Relaxed structures from a DFT study of interstitial Ti at the 90° Shockley partial in Ge (Fd-3m)

They can include metastable forms and reference structures, such as a clean host or a free molecule. Learned potentials proposed many of the starting structures, and made any amorphous part.

The defect in the dipole's cell (Ge576Ti, charge +1, net moment 1 μB), relaxed in r2SCAN:
577
Lattice="19.6782 -19.7375 0.0104 21.9969 19.7375 -0.0297 0 0 16.0607" pbc="T T T"
Ge 20.505 -16.856 0.012
Ge 22.786 -16.017 0.012
Ge 15.736 -13.565 0.008
Ge 22.695 -13.56 0.009
Ge 18.055 -12.737 0.011
Ge 24.974 -12.694 0.006
Ge 11.009 -10.285 0.012
Ge 18.022 -10.271 0.008
Ge 24.948 -10.251 0.004
Ge 20.345 -9.453 0.007
Ge 20.375 -6.991 0.008
Ge 27.27 -6.996 -0.005
Ge 15.735 -6.161 0.002
Ge 22.7 -6.17 0.005
Ge 29.576 -6.201 0.015
Ge 8.614 -6.143 0.007
Ge 29.604 -3.757 0.009
Ge 15.836 -3.691 0.004
Ge 22.799 -3.711 0.006
Ge 3.831 -2.877 0.017
Ge 18.21 -2.883 0.005
Ge 25.139 -2.911 -0.004
Ge 18.522 -0.43 0.014
Ge 1.13 0.415 0.026
Ge 20.856 0.417 -0.002
Ge 35.532 2.815 -0.002
Ge 7.672 2.917 -0.005
Ge 21.146 2.869 0.007
Ge 28.158 2.877 0.017
Ge 14.356 3.017 0.018
Ge 23.491 3.706 0.006
Ge 37.833 3.709 -0.014
Ge 16.659 3.76 0.005
Ge 16.72 6.195 0.005
Ge 23.604 6.167 0.003
Ge 30.643 6.178 0
Ge 33.017 6.944 -0.015
Ge 19.024 7.004 -0.001
Ge 25.943 6.981 0.007
Ge 25.979 9.45 -0.002
Ge 12.159 9.455 -0.016
Ge 19.047 9.452 -0.002
Ge 14.461 10.244 0.017
Ge 21.349 10.281 -0.009
Ge 28.313 10.262 0.004
Ge 14.438 12.675 0.044
Ge 21.316 12.738 -0.014
Ge 28.291 12.742 -0.008
Ge 16.722 13.501 -0.021
Ge 23.62 13.565 -0.014
Ge 23.525 16.025 -0.018
Ge 18.899 16.829 -0.02
Ge 31.921 -3.04 0.116
Ge 3.496 -0.414 0.078
Ge 7.949 0.449 0.071
Ge 30.612 3.676 0.056
Ge 13.924 0.639 0.277
Ge 32.469 -0.706 0.66
Ge 11.605 0.647 1.306
Ge 34.792 -0.623 1.733
Ge 11.041 2.999 1.842
Ge 12.201 -6.083 1.943
Ge 12.236 -3.577 1.875
Ge 8.715 7.066 1.937
Ge 17.047 -16.854 2.016
Ge 19.341 -16.014 2.02
Ge 19.235 -13.558 2.016
Ge 26.123 -13.527 1.999
Ge 14.512 -12.793 2.015
Ge 21.538 -12.733 2.014
Ge 14.504 -10.296 2.009
Ge 21.502 -10.277 2.012
Ge 28.376 -10.25 1.982
Ge 16.844 -9.464 2.019
Ge 30.69 -9.498 2.001
Ge 9.84 -9.433 2.025
Ge 23.805 -9.444 2.013
Ge 30.683 -7.079 2.007
Ge 16.877 -6.984 2.022
Ge 23.83 -6.994 2.014
Ge 9.846 -6.923 2.01
Ge 19.224 -6.173 2.019
Ge 26.141 -6.184 2.006
Ge 5.036 -3.687 2.03
Ge 19.329 -3.705 2.025
Ge 26.226 -3.733 2.016
Ge 35.221 -3.018 1.997
Ge 21.679 -2.878 2.017
Ge 28.538 -2.944 2.032
Ge 7.358 -2.826 2.042
Ge 14.681 -2.819 1.989
Ge 28.702 -0.48 2.044
Ge 21.933 -0.42 2.019
Ge 17.491 0.419 2.043
Ge 24.289 0.425 2.005
Ge 39.379 0.421 1.979
Ge 4.263 2.886 2.013
Ge 17.716 2.874 2.017
Ge 24.639 2.874 2.01
Ge 34.198 3.537 1.988
Ge 20.036 3.704 2.016
Ge 27.028 3.687 2.047
Ge 6.508 3.769 1.979
Ge 13.27 3.895 1.999
Ge 34.164 6.059 1.993
Ge 20.143 6.161 2.008
Ge 27.109 6.159 2.019
Ge 13.298 6.3 2.01
Ge 15.609 7.026 2.013
Ge 22.461 6.997 2.009
Ge 29.507 9.438 2.012
Ge 15.613 9.453 2.02
Ge 22.498 9.458 2.003
Ge 17.904 10.276 2.005
Ge 24.818 10.284 2.003
Ge 17.869 12.719 2
Ge 24.796 12.75 1.997
Ge 20.155 13.551 1.995
Ge 27.116 13.582 1.999
Ge 20.058 16.001 1.985
Ge 22.334 16.846 1.987
Ge 22.025 19.308 1.997
Ge 32.974 -6.298 2.089
Ge 32.963 -3.874 2.137
Ge 15.177 -0.387 2.087
Ge 4.669 0.435 2.086
Ge 31.735 2.747 2.092
Ge 29.476 6.932 2.052
Ge 7.083 -0.355 2.196
Ge 31.061 0.302 2.423
Ge 11.742 -0.358 3.61
Ge 35.786 0.361 3.823
Ge 11.133 -2.766 3.911
Ge 38.195 -0.441 3.924
Ge 9.885 3.852 3.862
Ge 9.871 6.276 3.921
Ge 20.513 -16.851 4.028
Ge 22.791 -16.01 4.03
Ge 15.731 -13.581 4.019
Ge 22.69 -13.56 4.023
Ge 18.052 -12.749 4.022
Ge 24.977 -12.73 4.017
Ge 11.008 -10.3 4.026
Ge 18.023 -10.283 4.021
Ge 24.938 -10.287 4.017
Ge 20.346 -9.462 4.02
Ge 27.231 -9.472 3.999
Ge 13.338 -9.428 4.008
Ge 20.378 -7 4.021
Ge 27.232 -7.046 4.013
Ge 13.353 -6.923 3.985
Ge 29.541 -6.314 4.012
Ge 22.698 -6.17 4.021
Ge 8.684 -6.053 4.03
Ge 15.716 -6.132 4.028
Ge 29.562 -3.908 4.027
Ge 36.339 -3.773 4.031
Ge 15.79 -3.651 4.037
Ge 22.8 -3.712 4.021
Ge 8.672 -3.531 4.023
Ge 3.803 -2.887 4.027
Ge 18.185 -2.867 4.035
Ge 25.123 -2.891 4.02
Ge 3.477 -0.423 4.035
Ge 25.347 -0.433 4.016
Ge 1.151 0.425 4.009
Ge 27.662 0.395 4.034
Ge 35.494 2.826 3.981
Ge 14.292 2.905 3.983
Ge 21.156 2.872 4.023
Ge 7.619 3.016 4.014
Ge 16.605 3.703 4.019
Ge 23.503 3.709 4.021
Ge 37.816 3.688 3.985
Ge 16.699 6.154 4.017
Ge 23.613 6.175 4.015
Ge 33.001 6.927 4.01
Ge 19.006 6.979 4.014
Ge 25.953 7.002 4.022
Ge 12.159 7.068 4.014
Ge 19.038 9.431 4.007
Ge 12.153 9.486 4.019
Ge 25.996 9.476 4.011
Ge 14.468 10.234 4.033
Ge 21.339 10.269 4.011
Ge 28.337 10.301 4.013
Ge 21.309 12.726 4.004
Ge 28.339 12.797 4.002
Ge 16.722 13.52 4.014
Ge 23.609 13.555 4.002
Ge 23.507 16.011 3.994
Ge 18.907 16.844 3.988
Ge 18.487 -0.413 4.098
Ge 14.036 0.443 4.068
Ge 20.851 0.419 4.059
Ge 28.161 2.822 4.063
Ge 30.609 3.556 4.137
Ge 30.652 6.071 4.07
Ge 14.455 12.655 4.061
Ge 31.796 -3.023 4.152
Ge 8.047 0.628 4.3
Ge 31.219 -0.683 4.744
Ge 10.357 0.638 5.343
Ge 28.92 -0.653 5.819
Ge 34.923 -0.456 5.931
Ge 39.354 0.41 5.939
Ge 10.919 2.98 5.871
Ge 17.02 -16.864 6.029
Ge 19.322 -16.028 6.034
Ge 19.224 -13.568 6.034
Ge 26.121 -13.512 6.04
Ge 14.556 -12.739 6.025
Ge 21.529 -12.744 6.033
Ge 14.53 -10.262 6.013
Ge 21.493 -10.287 6.032
Ge 28.384 -10.262 6.002
Ge 23.796 -9.461 6.024
Ge 30.684 -9.467 6.035
Ge 9.838 -9.441 6.034
Ge 16.863 -9.447 6.026
Ge 16.893 -6.978 6.024
Ge 23.816 -7.013 6.029
Ge 30.68 -7.046 6.042
Ge 9.846 -6.936 6.032
Ge 19.236 -6.169 6.028
Ge 26.122 -6.211 6.022
Ge 12.195 -6.091 6.01
Ge 26.18 -3.774 6.032
Ge 5.017 -3.708 6.025
Ge 19.344 -3.708 6.03
Ge 12.223 -3.588 5.986
Ge 28.484 -3.035 6.017
Ge 21.691 -2.876 6.032
Ge 35.175 -2.927 6.013
Ge 7.319 -2.822 6.019
Ge 21.98 -0.424 6.048
Ge 24.313 0.423 6.039
Ge 4.267 2.899 6.028
Ge 17.702 2.869 6.033
Ge 24.63 2.876 6.032
Ge 13.23 3.739 5.999
Ge 20.032 3.698 6.029
Ge 27 3.695 6.042
Ge 34.317 3.668 6.022
Ge 6.518 3.791 6.043
Ge 34.234 6.144 6.012
Ge 13.265 6.185 6.006
Ge 20.138 6.159 6.024
Ge 27.106 6.163 6.028
Ge 8.731 7.043 5.957
Ge 15.575 6.975 6.023
Ge 22.461 6.987 6.023
Ge 29.463 6.96 6.042
Ge 15.6 9.411 6.031
Ge 22.496 9.449 6.017
Ge 29.499 9.451 6.021
Ge 17.896 10.242 6.014
Ge 24.815 10.276 6.019
Ge 17.874 12.685 6.006
Ge 24.788 12.74 6.01
Ge 20.152 13.553 6.007
Ge 27.107 13.564 6.009
Ge 20.067 16.011 5.999
Ge 22.345 16.852 6.002
Ge 22.041 19.317 5.979
Ge 32.982 -6.28 6.068
Ge 32.96 -3.857 6.109
Ge 14.636 -2.817 6.071
Ge 6.802 -0.385 6.13
Ge 4.498 0.432 6.068
Ge 17.319 0.425 6.11
Ge 31.999 2.794 6.124
Ge 14.893 -0.349 6.21
Ge 32.651 0.386 6.376
Ge 10.227 -0.391 7.622
Ge 10.853 -2.803 7.917
Ge 27.936 0.347 7.901
Ge 36.043 0.376 7.923
Ge 9.887 3.839 7.913
Ge 20.5 -16.856 8.046
Ge 22.782 -16.019 8.045
Ge 15.737 -13.564 8.04
Ge 22.694 -13.561 8.041
Ge 18.055 -12.736 8.043
Ge 24.973 -12.695 8.038
Ge 11.01 -10.293 8.043
Ge 18.024 -10.269 8.04
Ge 24.947 -10.253 8.036
Ge 13.348 -9.453 8.023
Ge 20.346 -9.451 8.039
Ge 27.249 -9.437 8.01
Ge 13.381 -6.965 8.001
Ge 20.378 -6.988 8.041
Ge 27.271 -6.998 8.029
Ge 15.736 -6.16 8.034
Ge 22.702 -6.165 8.039
Ge 29.579 -6.202 8.048
Ge 8.613 -6.143 8.037
Ge 36.34 -3.805 7.988
Ge 8.53 -3.667 8.027
Ge 15.839 -3.69 8.037
Ge 22.81 -3.703 8.043
Ge 3.829 -2.876 8.049
Ge 18.213 -2.881 8.039
Ge 25.142 -2.879 8.038
Ge 25.517 -0.434 7.981
Ge 38.346 -0.44 7.98
Ge 20.87 0.415 8.042
Ge 28.204 2.814 8
Ge 35.529 2.816 8.027
Ge 7.67 2.917 8.026
Ge 21.151 2.868 8.038
Ge 14.355 3.017 8.048
Ge 23.495 3.702 8.04
Ge 37.828 3.707 8.021
Ge 16.658 3.761 8.037
Ge 30.651 6.093 8.03
Ge 16.719 6.196 8.036
Ge 23.606 6.164 8.033
Ge 9.863 6.261 7.967
Ge 32.999 6.94 8.014
Ge 12.161 7.034 8.009
Ge 19.022 7.006 8.031
Ge 25.946 6.98 8.037
Ge 25.98 9.448 8.028
Ge 12.158 9.454 8.016
Ge 19.046 9.454 8.029
Ge 14.465 10.228 8.034
Ge 21.348 10.283 8.023
Ge 28.314 10.261 8.032
Ge 21.315 12.739 8.018
Ge 28.291 12.74 8.021
Ge 16.726 13.497 8.003
Ge 23.618 13.568 8.019
Ge 23.523 16.027 8.015
Ge 18.906 16.831 8.001
Ge 29.616 -3.759 8.058
Ge 31.931 -3.011 8.147
Ge 3.491 -0.414 8.112
Ge 18.531 -0.429 8.051
Ge 1.123 0.415 8.063
Ge 7.948 0.449 8.103
Ge 30.616 3.592 8.051
Ge 14.448 12.652 8.052
Ge 13.922 0.639 8.309
Ge 32.505 -0.664 8.612
Ge 11.603 0.647 9.337
Ge 34.78 -0.652 9.732
Ge 12.235 -3.578 9.906
Ge 11.041 2.999 9.873
Ge 19.234 -13.558 10.048
Ge 26.123 -13.527 10.03
Ge 14.507 -12.792 10.045
Ge 21.537 -12.732 10.046
Ge 14.505 -10.296 10.039
Ge 21.505 -10.274 10.043
Ge 28.376 -10.251 10.015
Ge 16.845 -9.463 10.05
Ge 30.688 -9.497 10.034
Ge 23.809 -9.438 10.045
Ge 30.684 -7.079 10.042
Ge 23.841 -6.985 10.045
Ge 9.846 -6.926 10.04
Ge 26.151 -6.165 10.038
Ge 12.2 -6.083 9.973
Ge 26.254 -3.71 10.044
Ge 35.242 -3.035 10.013
Ge 14.68 -2.818 10.02
Ge 21.992 -0.421 10.044
Ge 28.82 -0.44 10.026
Ge 24.377 0.406 10.01
Ge 39.358 0.417 10.017
Ge 4.263 2.886 10.044
Ge 17.717 2.877 10.048
Ge 24.657 2.861 10.032
Ge 34.175 3.539 10.018
Ge 20.038 3.705 10.045
Ge 27.044 3.654 10.027
Ge 6.507 3.768 10.011
Ge 13.27 3.895 10.029
Ge 27.124 6.132 10.029
Ge 34.163 6.058 10.015
Ge 20.143 6.162 10.039
Ge 13.297 6.3 10.041
Ge 15.608 7.028 10.043
Ge 22.462 6.995 10.037
Ge 8.714 7.065 9.969
Ge 29.507 9.432 10.036
Ge 15.612 9.453 10.049
Ge 22.498 9.457 10.034
Ge 17.902 10.277 10.036
Ge 24.819 10.281 10.033
Ge 17.866 12.721 10.03
Ge 24.795 12.748 10.029
Ge 20.152 13.554 10.026
Ge 27.115 13.58 10.028
Ge 20.053 16.004 10.015
Ge 22.33 16.848 10.02
Ge 22.011 19.308 10.034
Ge 17.037 -16.857 10.052
Ge 19.334 -16.016 10.056
Ge 9.839 -9.436 10.052
Ge 16.88 -6.983 10.054
Ge 32.989 -6.339 10.091
Ge 19.227 -6.17 10.052
Ge 33.005 -3.935 10.11
Ge 5.034 -3.688 10.062
Ge 19.337 -3.703 10.058
Ge 21.689 -2.874 10.051
Ge 28.57 -2.905 10.076
Ge 7.356 -2.827 10.072
Ge 15.177 -0.387 10.118
Ge 4.666 0.434 10.118
Ge 17.491 0.421 10.074
Ge 31.723 2.77 10.11
Ge 29.484 6.929 10.05
Ge 7.082 -0.356 10.227
Ge 31.146 0.358 10.302
Ge 11.741 -0.358 11.64
Ge 35.731 0.339 11.846
Ge 11.132 -2.766 11.941
Ge 9.885 3.852 11.893
Ge 15.724 -13.589 12.047
Ge 24.979 -12.726 12.048
Ge 24.943 -10.281 12.047
Ge 27.235 -9.461 12.031
Ge 13.336 -9.43 12.036
Ge 27.243 -7.032 12.043
Ge 13.353 -6.924 12.015
Ge 29.548 -6.287 12.046
Ge 25.429 -0.427 12.05
Ge 38.16 -0.444 11.967
Ge 1.145 0.424 12.041
Ge 35.466 2.809 12.004
Ge 14.292 2.906 12.013
Ge 21.162 2.87 12.05
Ge 7.62 3.015 12.045
Ge 23.51 3.7 12.037
Ge 37.795 3.679 12.022
Ge 16.697 6.16 12.05
Ge 23.616 6.167 12.039
Ge 9.871 6.275 11.952
Ge 32.995 6.924 12.032
Ge 19.006 6.982 12.044
Ge 25.961 6.98 12.034
Ge 12.159 7.068 12.045
Ge 19.036 9.433 12.039
Ge 25.999 9.461 12.036
Ge 21.338 10.269 12.041
Ge 28.337 10.299 12.034
Ge 21.306 12.726 12.035
Ge 28.338 12.795 12.031
Ge 16.719 13.518 12.048
Ge 23.607 13.554 12.033
Ge 23.503 16.011 12.026
Ge 18.903 16.845 12.022
Ge 20.513 -16.851 12.059
Ge 22.792 -16.008 12.061
Ge 22.692 -13.558 12.054
Ge 18.047 -12.753 12.053
Ge 11.008 -10.303 12.054
Ge 18.023 -10.285 12.051
Ge 20.347 -9.46 12.051
Ge 20.384 -6.998 12.052
Ge 22.706 -6.163 12.051
Ge 8.683 -6.055 12.058
Ge 15.716 -6.133 12.058
Ge 29.599 -3.876 12.063
Ge 36.338 -3.776 12.06
Ge 15.79 -3.651 12.067
Ge 22.82 -3.707 12.052
Ge 8.671 -3.533 12.052
Ge 31.881 -3.092 12.104
Ge 3.8 -2.888 12.059
Ge 18.186 -2.867 12.063
Ge 25.146 -2.878 12.05
Ge 3.473 -0.424 12.067
Ge 18.498 -0.413 12.121
Ge 14.035 0.444 12.096
Ge 20.869 0.415 12.07
Ge 27.772 0.364 12.073
Ge 28.152 2.807 12.065
Ge 30.573 3.586 12.129
Ge 16.605 3.707 12.05
Ge 30.642 6.087 12.084
Ge 12.153 9.486 12.05
Ge 14.469 10.232 12.065
Ge 14.454 12.651 12.09
Ge 8.049 0.627 12.33
Ge 31.377 -0.748 12.484
Ge 10.358 0.639 13.373
Ge 29.269 -0.511 13.817
Ge 10.92 2.98 13.901
Ge 14.519 -10.276 14.041
Ge 28.385 -10.261 14.031
Ge 12.194 -6.091 14.039
Ge 26.265 -3.711 14.049
Ge 12.223 -3.588 14.016
Ge 28.573 -2.883 14.038
Ge 7.319 -2.823 14.048
Ge 34.896 -0.456 14.001
Ge 24.309 0.426 14.034
Ge 39.34 0.407 13.97
Ge 13.231 3.74 14.03
Ge 34.211 6.115 14.035
Ge 13.266 6.185 14.037
Ge 8.732 7.044 13.987
Ge 22.464 6.985 14.048
Ge 29.446 6.971 14.047
Ge 22.497 9.447 14.045
Ge 17.895 10.244 14.048
Ge 24.818 10.268 14.043
Ge 17.87 12.687 14.041
Ge 24.789 12.735 14.038
Ge 20.148 13.553 14.04
Ge 27.107 13.562 14.038
Ge 20.059 16.011 14.033
Ge 22.34 16.851 14.035
Ge 22.032 19.316 14.011
Ge 17.019 -16.866 14.057
Ge 19.323 -16.027 14.063
Ge 19.227 -13.565 14.063
Ge 26.122 -13.511 14.069
Ge 14.542 -12.761 14.054
Ge 21.533 -12.737 14.062
Ge 21.502 -10.276 14.061
Ge 16.856 -9.456 14.055
Ge 30.685 -9.465 14.065
Ge 9.838 -9.442 14.061
Ge 23.808 -9.442 14.054
Ge 16.889 -6.985 14.053
Ge 23.842 -6.987 14.058
Ge 30.68 -7.044 14.07
Ge 9.845 -6.935 14.062
Ge 32.984 -6.287 14.105
Ge 19.233 -6.173 14.056
Ge 26.154 -6.163 14.051
Ge 32.967 -3.869 14.128
Ge 5.017 -3.71 14.055
Ge 19.342 -3.711 14.056
Ge 21.691 -2.879 14.054
Ge 35.175 -2.929 14.052
Ge 14.635 -2.817 14.1
Ge 21.977 -0.426 14.068
Ge 4.501 0.432 14.096
Ge 17.32 0.426 14.13
Ge 31.905 2.776 14.122
Ge 4.27 2.899 14.057
Ge 17.703 2.87 14.061
Ge 24.625 2.876 14.061
Ge 34.279 3.621 14.064
Ge 20.034 3.697 14.053
Ge 27 3.68 14.052
Ge 6.519 3.792 14.073
Ge 20.14 6.158 14.052
Ge 27.097 6.153 14.06
Ge 15.574 6.982 14.058
Ge 15.596 9.421 14.07
Ge 29.495 9.462 14.052
Ge 6.804 -0.385 14.159
Ge 14.894 -0.349 14.236
Ge 32.543 0.309 14.358
Ge 10.229 -0.391 15.651
Ge 10.853 -2.803 15.947
Ti 30.198 0.939 15.914
Ge 9.889 3.84 15.943
Ge 27.249 -9.436 16.038
Ge 13.38 -6.964 16.03
Ge 36.328 -3.8 16.034
Ge 25.366 -0.455 16.045
Ge 38.343 -0.443 16.019
Ge 27.735 0.321 15.992
Ge 36.037 0.384 15.966
Ge 9.864 6.261 15.996
Ge 12.163 7.034 16.039
Ge 13.349 -9.454 16.052
Ge 8.53 -3.666 16.057
